r²SCAN+rVV10 gives Bi3CuLa5 (space group P6_3/mcm) a net spin moment of 0.3 μ_B/atom.
r²SCAN+rVV10 gives IrTeCl (space group P4_2/mmc) an enthalpy of formation of -0.4 eV per atom.
r²SCAN gives PbCs4SF4 (space group Cm) an enthalpy of formation of -2.4 eV per atom.
r²SCAN predicts that YRe2SiC (space group Cmcm) has a net spin moment of 0.0 μ_B/atom.
r²SCAN+rVV10 gives ordered ZrNI0.5Cl0.5 (space group C2/m) a computed E_g (direct) of 2.17 eV.
r²SCAN+rVV10 gives cesium calcium iodide (CsCaI3) (space group Cmcm) an electron effective mass m* of 0.65 mₑ.
r²SCAN+rVV10 predicts that Ta2O3(SeO4)2 (space group R-3m) has a density ρ of 5.43 g/cm3, an energy relative to competing phases of 37 meV per atom and a cohesive energy of 5.32 eV per atom.
r²SCAN+rVV10 gives CuLa3Br3 (space group Pm-3m) a cell volume per atom of 32 Å^3/atom.
r²SCAN predicts that In3ZrY3Lu (space group P-6c2) has a largest site-resolved magnetic moment of 0.44 μB, a saturation magnetization of 0.02 T, an abs(P(E_F)) of 6 % and an energetic preference for ferromagnetism over the lowest-lying alternative ordering of 4.3 meV per magnetic atom.
PBE gives Ag3TeBr (space group Cc) a net spin moment of 0.0 μ_B/atom.
G0W0 with the Bethe-Salpeter equation (from r²SCAN) predicts that Na2NO3Cl (space group Pnma) has a computed G0W0+BSE optical gap of 3.44 eV, a lowest direct exciton energy (G0W0+BSE) of 3.44 eV and a computed exciton binding energy E_b accounted for in the optical band gap of 4.40 eV.
Boltzmann equation in PET-OMAD (on a structure that the potential relaxed and DFT didn't) predicts that NbCuSe2 (space group P6_3mc) (temperature: 300) has an average lattice thermal conductivity at 300 K from the Boltzmann transport equation with a machine-learned potential of 4.10 W/mK, a MLIP-BTE lattice thermal conductivity κ_L in the best-conducting direction at 300 K of 4.40 W/mK, a κ_L along the lowest-κ direction at 300 K (MLIP, BTE) of 3.40 W/mK, a κ_L,max/κ_L,min at 300 K (MLIP, BTE) of 1.31, an average isotopically pure lattice thermal conductivity at 300 K (BTE, machine-learning potential) of 4.10 W/mK and an average phonon linewidth as a percentage of frequency at 300 K from a BTE calculation with a machine learning potential (MLP) of 3.7 %.
Measurements on SnTe (Fm-3m) find a band gap of 0.18 eV. r²SCAN+rVV10 predicts that tin(II) telluride (SnTe) (space group Cmc2_1) has a computed band-gap energy of 0.4 eV.
r²SCAN, of the electrons alone, at long wavelengths predicts that barium samarium tantalate (Ba2SmTaO6) (space group C2/m) has a refractive index of 2.076 and an optical anisotropy Δn of 0.015.
r²SCAN predicts that huttonite (thorium orthosilicate) (temperature: 600) has a largest eigenvalue of κ_lat (r2SCAN, phonon BTE, T = 600 K) of 2.58 W/mK, an average lattice thermal conductivity κ_L at 600 K without isotope scattering (Boltzmann transport equation, r2SCAN) of 2.21 W/mK, a relative weight of four-phonon processes in the scattering of heat-conducting phonons at 600 K (r2SCAN Boltzmann transport) of 10 % and a phonon mean free path at which the normalized cumulative κ_L reaches 0.5 (BTE with r2SCAN, T = 600 K) of 10.1 nm.
r²SCAN+rVV10 predicts that KAs4O6Br (space group P6/mmm) has a density ρ of 4.06 g/cm3, an energy relative to competing phases of -29 meV per atom and a cohesive energy of 4.09 eV per atom.